{"compound": "copper germanium selenide(100)", "space_group": "Cmc21", "system": "17.5 Å thick film", "method": "DFT-HSE06", "electron affinity (EA) [eV]": 4.14}